Simulation summary

[r2SCAN+rVV10, for the best-conducting or the mean polarisation] monoclinic PtTe5 (space group C2/m) (remark: above a zero of ε1 at 6.43 eV that is too damped to count): energy of the lowest plasmon for the best-conducting or the mean polarisation = 17.46 eV
[r2SCAN, for the best-conducting or the mean polarisation] tetragonal Al5Pb2Te2 (space group P4/m) (remark: above a zero of ε1 at 1.33 eV that is too damped to count): energy of the lowest plasmon for the best-conducting or the mean polarisation = 14.81 eV
[r2SCAN, for the best-conducting or the mean polarisation] rhombohedral Li2BaY2Sc2Te6 (space group R-3m) (remark: above a zero of ε1 at 1.75 eV that is too damped to count): energy of the lowest plasmon for the best-conducting or the mean polarisation = 14.23 eV
[r2SCAN+D4, for the best-conducting or the mean polarisation] trigonal Y2Hg9Ge4F24 (space group P-3) (remark: above a zero of ε1 at 1.09 eV that is too damped to count): energy of the lowest plasmon for the best-conducting or the mean polarisation = 4.53 eV
[r2SCAN+rVV10, for the best-conducting or the mean polarisation] La4GeI5 (space group C2/m) (remark: above a zero of ε1 at 1.30 eV that is too damped to count): energy of the lowest plasmon for the best-conducting or the mean polarisation = 14.04 eV
[r2SCAN, for the best-conducting or the mean polarisation] tetragonal Al2WN3 (space group I4/mmm): energy of the lowest plasmon for the best-conducting or the mean polarisation = 3.07 eV
[r2SCAN, for the best-conducting or the mean polarisation] cubic Cu15Si4 (space group I-43d): energy of the lowest plasmon for the best-conducting or the mean polarisation = 17.17 eV
[PBEsol, for the best-conducting or the mean polarisation] trigonal Sc2SbBr2 (space group P-3m1), wavelength: 555, thickness: 200 (remark: above a zero of ε1 at 1.04 eV that is too damped to count): energy of the lowest plasmon for the best-conducting or the mean polarisation = 10.14 eV
[r2SCAN+rVV10, for the best-conducting or the mean polarisation] SrCu2Se6 (space group Pnnm) (remark: above a zero of ε1 at 1.74 eV that is too damped to count): energy of the lowest plasmon for the best-conducting or the mean polarisation = 16.31 eV
[r2SCAN, for the best-conducting or the mean polarisation] NaTiO2 (space group P63/mmc): energy of the lowest plasmon for the best-conducting or the mean polarisation = 2.00 eV
[PBEsol, for the best-conducting or the mean polarisation] rhombohedral Na2Zn15Al2 (space group R-3m), wavelength: 633, thickness: 10: energy of the lowest plasmon for the best-conducting or the mean polarisation = 11.70 eV
[r2SCAN, for the best-conducting or the mean polarisation] orthorhombic KTe2 (space group Imm2) (remark: above a zero of ε1 at 0.98 eV that is too damped to count): energy of the lowest plasmon for the best-conducting or the mean polarisation = 4.13 eV
[r2SCAN+rVV10, for the best-conducting or the mean polarisation] trigonal K3C4S (space group P3m1): energy of the lowest plasmon for the best-conducting or the mean polarisation = 1.78 eV
[r2SCAN, for the best-conducting or the mean polarisation] trigonal Mg6NiPd5 (space group P-3m1) (remark: above a zero of ε1 at 6.93 eV that is too damped to count): energy of the lowest plasmon for the best-conducting or the mean polarisation = 12.82 eV
[r2SCAN+rVV10, for the best-conducting or the mean polarisation] KLi2Ba3Ag2Po2Te6 (space group Cmm2): energy of the lowest plasmon for the best-conducting or the mean polarisation = 2.08 eV
[r2SCAN, for the best-conducting or the mean polarisation] orthorhombic Ba3LaSi4 (space group Pmm2) (remark: above a zero of ε1 at 0.94 eV that is too damped to count): energy of the lowest plasmon for the best-conducting or the mean polarisation = 11.32 eV
[r2SCAN, for the best-conducting or the mean polarisation] orthorhombic La3Ir (space group Pnma): energy of the lowest plasmon for the best-conducting or the mean polarisation = 10.70 eV
[r2SCAN+rVV10, for the best-conducting or the mean polarisation] cubic BiSb4S8 (space group F-43m) (remark: above a zero of ε1 at 0.13 eV that is too damped to count): energy of the lowest plasmon for the best-conducting or the mean polarisation = 0.64 eV
[r2SCAN, for the best-conducting or the mean polarisation] cubic Sr2RhCd (space group Fm-3m) (remark: above a zero of ε1 at 4.10 eV that is too damped to count): energy of the lowest plasmon for the best-conducting or the mean polarisation = 8.67 eV
[r2SCAN, for the best-conducting or the mean polarisation] tetragonal Ta5Se2 (space group I4/mmm) (remark: above a zero of ε1 at 1.11 eV that is too damped to count): energy of the lowest plasmon for the best-conducting or the mean polarisation = 22.21 eV
[r2SCAN, for the best-conducting or the mean polarisation] orthorhombic AlZr6N4 (space group Cmcm) (remark: above a zero of ε1 at 0.82 eV that is too damped to count): energy of the lowest plasmon for the best-conducting or the mean polarisation = 15.54 eV
[r2SCAN, for the best-conducting or the mean polarisation] cubic Li4YMg12Al12 (space group I-43m) (remark: above a zero of ε1 at 0.71 eV that is too damped to count): energy of the lowest plasmon for the best-conducting or the mean polarisation = 12.99 eV
[r2SCAN, for the best-conducting or the mean polarisation] rhombohedral Zr6N7 (space group R-3) (remark: above a zero of ε1 at 2.12 eV that is too damped to count): energy of the lowest plasmon for the best-conducting or the mean polarisation = 14.72 eV
[r2SCAN+rVV10, for the best-conducting or the mean polarisation] hexagonal Sc2AsTe (space group P63/mmc) (remark: above a zero of ε1 at 1.01 eV that is too damped to count): energy of the lowest plasmon for the best-conducting or the mean polarisation = 17.07 eV
[r2SCAN, for the best-conducting or the mean polarisation] tetragonal Ca4AcIr (space group I4/m) (remark: above a zero of ε1 at 0.79 eV that is too damped to count): energy of the lowest plasmon for the best-conducting or the mean polarisation = 10.35 eV
[r2SCAN, for the best-conducting or the mean polarisation] Li6CaSn2Bi (space group Immm): energy of the lowest plasmon for the best-conducting or the mean polarisation = 1.99 eV
[r2SCAN+rVV10, for the best-conducting or the mean polarisation] tetragonal Ge5AsTe4 (space group I4/mmm) (remark: above a zero of ε1 at 0.72 eV that is too damped to count): energy of the lowest plasmon for the best-conducting or the mean polarisation = 5.69 eV
[r2SCAN+rVV10, for the best-conducting or the mean polarisation] tetragonal Ba5Zr2Ti2NbN10 (space group P4), wavelength: 1550, thickness: 10: energy of the lowest plasmon for the best-conducting or the mean polarisation = 0.96 eV
[r2SCAN+rVV10, for the best-conducting or the mean polarisation] tetragonal Mg5InAs (space group P4/mmm): energy of the lowest plasmon for the best-conducting or the mean polarisation = 12.34 eV
[PBEsol, for the best-conducting or the mean polarisation] tetragonal TiW6Re3 (space group P4/mmm), wavelength: 633, thickness: 10 (remark: above a zero of ε1 at 0.47 eV that is too damped to count): energy of the lowest plasmon for the best-conducting or the mean polarisation = 15.48 eV
[r2SCAN, for the best-conducting or the mean polarisation] triclinic Ca6Ta7N14 (space group P-1): energy of the lowest plasmon for the best-conducting or the mean polarisation = 1.77 eV
[r2SCAN, for the best-conducting or the mean polarisation] La5Bi2O6 (space group I4/mmm): energy of the lowest plasmon for the best-conducting or the mean polarisation = 2.05 eV